Simulation summary

crystal, space group, system, theory, remark, result
LaSb3O9, Cmcm, "(110) surface, ending in half a plane of O over half a plane of Sb, half a plane of O and 2 O", DFT-r2SCAN, -, filled surface states above valence top 0.65 eV; tensile surface stress averaged over directions -0.3 N/m
monoclinic CsGaTe2, C2/c, "(110)-oriented surface, outermost layer GaTe2, subsurface CsTe", r2SCAN+rVV10, -, filled surface states above valence top 0.11 eV; empty surface states below conduction bottom 0.15 eV; tensile surface stress averaged over directions 0.0 N/m
orthorhombic SrSi2O5, Cmce, "(112)-oriented surface, outermost layer a half layer of O, subsurface SiO2", DFT-r2SCAN, -, filled surface states above valence top 0.34 eV; empty surface states below conduction bottom 0.36 eV; tensile surface stress averaged over directions 0.9 N/m
witherite (barium carbonate), Pnma, "(101)-oriented surface, outermost layer 2 O, subsurface BaC", DFT-r2SCAN, -, filled surface states above valence top 0.21 eV; tensile surface stress averaged over directions 0.3 N/m
olivine-type Ca2SnS4, -, "(100)-oriented surface, outermost layer Ca, subsurface 2 S", r2SCAN+rVV10, -, filled surface states above valence top 0.52 eV; tensile surface stress averaged over directions -1.4 N/m
monoclinic ordered In1.75Ga0.25O3, C2/c, "(21-1)-oriented surface, outermost layer 3 O, subsurface 2 O", DFT-r2SCAN, -, filled surface states above valence top 0.34 eV; tensile surface stress averaged over directions 2.0 N/m
monoclinic Na3HoCl6, P21/c, "(10-1)-oriented surface, outermost layer Cl, subsurface Cl", r2SCAN+rVV10, 4f levels left out, filled surface states above valence top 0.38 eV; tensile surface stress averaged over directions 0.0 N/m
rhombohedral CaCrF6, R-3, "(01-12)-oriented surface, outermost layer F, subsurface 2 F", r2SCAN+U, -, filled surface states above valence top 0.36 eV; tensile surface stress averaged over directions 0.0 N/m
CuGaO2, Pna21, "(010) surface, ending in O over CuGa", DFT-r2SCAN, -, filled surface states above valence top 0.36 eV; tensile surface stress averaged over directions -2.2 N/m
BaCa2(CO3)2F2, Cmcm, "(100) surface, ending in half a plane of BaF2 over CaO", DFT-r2SCAN, -, filled surface states above valence top 0.18 eV; tensile surface stress averaged over directions 0.0 N/m
orthorhombic CaRuO4, Pbcn, "(001)-oriented surface, outermost layer O, subsurface O and CaRu", DFT-r2SCAN, -, filled surface states above valence top 0.27 eV; tensile surface stress averaged over directions 1.9 N/m
monoclinic AgMoO2(PO4), P21/c, "(010)-oriented surface, outermost layer Ag, subsurface O and AgO", DFT-r2SCAN, -, filled surface states above valence top 0.17 eV; empty surface states below conduction bottom 0.40 eV; tensile surface stress averaged over directions 0.1 N/m
tetragonal LaZnSbO, P4/nmm, "(101)-oriented surface, outermost layer La, subsurface ZnO", DFT-r2SCAN, -, filled surface states above valence top 0.17 eV; tensile surface stress averaged over directions 0.2 N/m
tetragonal La2NbO5, I4/m, "(101)-oriented surface, outermost layer O, subsurface La", DFT-r2SCAN, -, filled surface states above valence top 0.90 eV; tensile surface stress averaged over directions 1.9 N/m
monoclinic CaTiSiO5 (calcium titanosilicate), C2/c, "(110)-oriented surface, outermost layer O, subsurface CaSiO", DFT-r2SCAN, -, filled surface states above valence top 0.84 eV; tensile surface stress averaged over directions 2.0 N/m
rhombohedral Ba2La2NiTe2O12, R-3, "(01-12)-oriented surface, outermost layer LaO, subsurface O", r2SCAN+U, -, filled surface states above valence top 0.63 eV; empty surface states below conduction bottom 0.30 eV; tensile surface stress averaged over directions 0.4 N/m
Ba3Lu2O6, I4/mmm, "(103) surface, ending in Ba over 2 O", DFT-r2SCAN, -, filled surface states above valence top 0.38 eV; empty surface states below conduction bottom 0.61 eV; tensile surface stress averaged over directions 0.3 N/m
triclinic LiMo3O4(PO4)3, P-1, "(010)-oriented surface, outermost layer 2 O (out of 3 O), subsurface O, O (out of 3 O) and 2 P", r2SCAN+U, -, filled surface states above valence top 0.48 eV; tensile surface stress averaged over directions 1.0 N/m
cubic Sr(NO3)2 (strontium dinitrate), Pa-3, "(111)-oriented surface, outermost layer 3 O, subsurface 3 O and 3 N", DFT-r2SCAN, -, filled surface states above valence top 0.85 eV; tensile surface stress averaged over directions 0.2 N/m
Sr3Fe2O5, Immm, "(101) surface, ending in half a plane of O over FeO, O and Sr", r2SCAN+U, -, filled surface states above valence top 0.37 eV; tensile surface stress averaged over directions -0.1 N/m
hexagonal Ba3(BO3)As, P63/mmc, "(10-13)-oriented surface, outermost layer a half layer of As, subsurface BaO3", DFT-r2SCAN, -, filled surface states above valence top 0.42 eV; empty surface states below conduction bottom 0.99 eV; tensile surface stress averaged over directions 0.0 N/m
Ca4BiNTe, Cmcm, "(103) surface, ending in Ca4BiNTe over Ca4BiNTe", r2SCAN+rVV10, -, filled surface states above valence top 0.29 eV; empty surface states below conduction bottom 0.14 eV; tensile surface stress averaged over directions 0.4 N/m
orthorhombic Sr2Si5N8, Pmn21, "(010)-oriented surface, outermost layer Si, subsurface 2 N", DFT-r2SCAN, -, filled surface states above valence top 0.36 eV; empty surface states below conduction bottom 1.90 eV; tensile surface stress averaged over directions 2.3 N/m
tetragonal HfVO4, I41md, "(100)-oriented surface, outermost layer O, subsurface O and Hf2V2O4", r2SCAN+U, -, filled surface states above valence top 0.49 eV; tensile surface stress averaged over directions 1.0 N/m